First-principles data

glassy Ta-Si-Al-Ti (24 at.% Si, 21 at.% Al and 21 at.% Ti, balance Ta) by DFT (r2SCAN) (remark: a learned potential made the glass) → density 8.586 g/cm³, mean coordination 12.0, mean bond length 2.840 Å, formation energy -0.305 eV/atom
glassy Fe-B-Cr-Si (16 at.% B, 6 at.% Cr and 6 at.% Si, balance Fe) by DFT (r2SCAN) (remark: a learned potential made the glass) → density 7.120 g/cm³, mean coordination 12.1, mean bond length 2.497 Å, formation energy 0.0297 eV/atom
silicon sodium oxide glass (Si0.77Na0.23O1.655) by r2SCAN+rVV10 (remark: a learned potential made the glass) → density 2.304 g/cm³, Young's modulus 57.4 GPa, mean coordination of the cations 4.26, mean bond length 1.847 Å, formation energy -2.87 eV/atom
SiAlSrON glass (21.6 at.% Si, 9.9 at.% Al, 6.5 at.% Sr, 57.1 at.% O and 5 at.% N) by a learned potential → density 2.851 g/cm³, number density 70.88 atoms/nm³, mean coordination of the cations 4.538
niobium silicon germanium oxide glass (Nb0.67Si0.23Ge0.1O2.335) by r2SCAN+rVV10 (remark: a learned potential made the glass) → density 3.609 g/cm³, Young's modulus 63.0 GPa, mean coordination of the cations 4.98, mean bond length 1.867 Å, formation energy -2.75 eV/atom
hafnium lanthanum titanium oxide glass (Hf0.51La0.4Ti0.09O1.8) by r2SCAN+rVV10 (remark: a learned potential made the glass) → density 7.497 g/cm³, Young's modulus 100 GPa, mean coordination of the cations 6.36, mean bond length 2.254 Å, formation energy -3.71 eV/atom
aluminum titanium hafnium oxide glass (Al0.46Ti0.28Hf0.26O1.77) by r2SCAN+rVV10 (remark: a learned potential made the glass) → density 5.320 g/cm³, Young's modulus 140 GPa, mean coordination of the cations 5.32, mean bond length 1.946 Å, formation energy -3.38 eV/atom
Te-Se-Ga-Si glass (22 at.% Se, 10 at.% Ga and 10 at.% Si, balance Te) by r2SCAN+rVV10 (remark: a learned potential made the glass) → density 4.956 g/cm³, Young's modulus 18.7 GPa, mean coordination 2.55, mean bond length 2.592 Å, formation energy -0.137 eV/atom
glassy Zr-Ir-Ca (18 at.% Ir and 15 at.% Ca, balance Zr) by DFT (r2SCAN) (remark: a learned potential made the glass) → density 7.170 g/cm³, mean coordination 12.1, mean bond length 3.200 Å, formation energy -0.215 eV/atom
niobium titanium oxide glass (Nb0.53Ti0.47O2.265) by r2SCAN+rVV10 (remark: a learned potential made the glass) → density 4.227 g/cm³, Young's modulus 91.4 GPa, mean coordination of the cations 5.67, mean bond length 1.952 Å, formation energy -3.03 eV/atom
amorphous Ge45S55 by r2SCAN+rVV10 (remark: a learned potential made the glass) → density 3.409 g/cm³, Young's modulus 29.6 GPa, mean coordination 2.86, mean bond length 2.324 Å, formation energy -0.202 eV/atom
zinc tin gallium oxide glass (Zn0.49Sn0.39Ga0.12O1.45) by r2SCAN+rVV10 (remark: a learned potential made the glass) → density 6.130 g/cm³, Young's modulus 114 GPa, mean coordination of the cations 5.03, mean bond length 2.021 Å, formation energy -1.72 eV/atom
Se-Ge-S glass (35 at.% Ge and 20 at.% S, balance Se) by r2SCAN+rVV10 (remark: a learned potential made the glass) → density 3.848 g/cm³, Young's modulus 19.2 GPa, mean coordination 2.68, mean bond length 2.340 Å, formation energy -0.227 eV/atom
Ge-Se-As glass (34 at.% Se and 26 at.% As, balance Ge) by r2SCAN+rVV10 (remark: a learned potential made the glass) → density 4.770 g/cm³, Young's modulus 35.1 GPa, mean coordination 3.11, mean bond length 2.461 Å, formation energy -0.0432 eV/atom
Ge-Te-Sb-Se glass (31 at.% Te, 14 at.% Sb and 11 at.% Se, balance Ge) by r2SCAN+rVV10 (remark: a learned potential made the glass) → density 5.467 g/cm³, Young's modulus 31.8 GPa, mean coordination 3.09, mean bond length 2.655 Å, formation energy 0.0447 eV/atom
Se-Si-As glass (29 at.% Si and 25 at.% As, balance Se) by r2SCAN+rVV10 (remark: a learned potential made the glass) → density 3.661 g/cm³, Young's modulus 20.0 GPa, mean coordination 2.83, mean bond length 2.352 Å, formation energy -0.221 eV/atom
amorphous Ga55In45 oxide by r2SCAN+rVV10 (remark: a learned potential made the glass) → density 6.044 g/cm³, Young's modulus 107 GPa, mean coordination of the cations 5.06, mean bond length 2.023 Å, formation energy -1.90 eV/atom
AlZrHfYON glass (23.5 at.% Al, 10.3 at.% Zr, 4 at.% Hf, 2 at.% Y, 47 at.% O and 13.2 at.% N) by r2SCAN+rVV10 (remark: a learned potential made the glass) → density 4.842 g/cm³, Young's modulus 157 GPa, mean coordination of the cations 5.19, mean bond length 1.995 Å, formation energy -2.95 eV/atom
Ge-Se-S glass (40 at.% Se and 17 at.% S, balance Ge) by r2SCAN+rVV10 (remark: a learned potential made the glass) → density 4.222 g/cm³, Young's modulus 25.2 GPa, mean coordination 2.83, mean bond length 2.389 Å, formation energy -0.176 eV/atom
AsSe9 glass by r2SCAN+rVV10 (remark: a learned potential made the glass) → density 4.225 g/cm³, Young's modulus 12.4 GPa, mean coordination 2.10, mean bond length 2.377 Å, formation energy 0.0618 eV/atom
Te-As-Ge-Sb-Se glass (27 at.% As, 18 at.% Ge, 11 at.% Sb and 7.9 at.% Se, balance Te) by a learned potential → density 5.217 g/cm³, number density 31.74 atoms/nm³, mean coordination 2.879
tin zinc germanium oxide glass (Sn0.61Zn0.25Ge0.14O1.75) by r2SCAN+rVV10 (remark: a learned potential made the glass) → density 6.119 g/cm³, Young's modulus 113 GPa, mean coordination of the cations 5.33, mean bond length 2.020 Å, formation energy -1.70 eV/atom
amorphous Al67Lu33 oxide by r2SCAN+rVV10 (remark: a learned potential made the glass) → density 5.578 g/cm³, Young's modulus 134 GPa, mean coordination of the cations 5.05, mean bond length 1.985 Å, formation energy -3.41 eV/atom
Ge-As-Se-S glass (28 at.% As, 22 at.% Se and 18 at.% S, balance Ge) by r2SCAN+rVV10 (remark: a learned potential made the glass) → density 4.269 g/cm³, Young's modulus 27.9 GPa, mean coordination 2.91, mean bond length 2.400 Å, formation energy -0.0874 eV/atom
W-N-B glass (34 at.% N and 10 at.% B, balance W) by DFT (r2SCAN) (remark: a learned potential made the glass) → density 14.59 g/cm³, mean coordination 8.69, mean bond length 2.524 Å, formation energy -0.0154 eV/atom
glassy Ni-B-Co (34 at.% B and 25 at.% Co, balance Ni) by DFT (r2SCAN) (remark: a learned potential made the glass) → density 7.909 g/cm³, mean coordination 11.7, mean bond length 2.317 Å, formation energy -0.0892 eV/atom
indium magnesium oxide glass (In0.82Mg0.18O1.41) by r2SCAN+rVV10 (remark: a learned potential made the glass) → density 6.424 g/cm³, Young's modulus 112 GPa, mean coordination of the cations 5.47, mean bond length 2.140 Å, formation energy -1.94 eV/atom
indium silicon gallium oxide glass (In0.72Si0.18Ga0.1O1.59) by r2SCAN+rVV10 (remark: a learned potential made the glass) → density 5.883 g/cm³, Young's modulus 98.1 GPa, mean coordination of the cations 5.18, mean bond length 2.059 Å, formation energy -2.04 eV/atom
amorphous Ge43Te38Se19 by r2SCAN+rVV10 (remark: a learned potential made the glass) → density 5.186 g/cm³, Young's modulus 26.7 GPa, mean coordination 2.83, mean bond length 2.594 Å, formation energy -0.0201 eV/atom
lead tellurium oxide glass (Pb0.49Te0.51O1.51) by r2SCAN+rVV10 (remark: a learned potential made the glass) → density 6.826 g/cm³, Young's modulus 28.9 GPa, mean coordination of the cations 4.50, mean bond length 2.257 Å, formation energy -1.21 eV/atom
indium aluminum silicon oxide glass (In0.66Al0.21Si0.13O1.565) by r2SCAN+rVV10 (remark: a learned potential made the glass) → density 5.606 g/cm³, Young's modulus 104 GPa, mean coordination of the cations 5.16, mean bond length 2.037 Å, formation energy -2.24 eV/atom
Se-Ge-Sb glass (16 at.% Ge and 16 at.% Sb, balance Se) by r2SCAN+rVV10 (remark: a learned potential made the glass) → density 4.565 g/cm³, Young's modulus 15.8 GPa, mean coordination 2.52, mean bond length 2.478 Å, formation energy -0.169 eV/atom